[DFT-HSE06] cubic BAs (space group F-43m), vacancy of B next to interstitial H: net spin moment (charge 0) = 2 μB, net spin moment (charge -1) = 1 μB, net spin moment (charge -2) = 0 μB
[DFT-r2SCAN] ZrNF (1 1 1̄) surface (space group P2₁/c), F termination above N: surface energy = 1.04 J/m2
[DFT-r2SCAN] LaRh₂ZnSi (1 0 1) surface (space group P4/nmm), a half layer of La termination above RhZn: work function = 3.09 eV
[r2SCAN with HSE06 band edges] double perovskite Ca₂ScSbO₆, Sc monovacancy (remark: further charges may be stable): zero phonon line (electron capture at charge -2) = 3.84 eV, relaxation energy (electron capture at charge -2) = 1.33 eV, mean phonon energy (electron capture at charge -2) = 54 meV, lower bound on the Huang Rhys factor (electron capture at charge -2) = 24.4, classical barrier to nonradiative capture (electron capture at charge -2) = 1.19 eV, emission peak if radiative (electron capture at charge -2) = 2.51 eV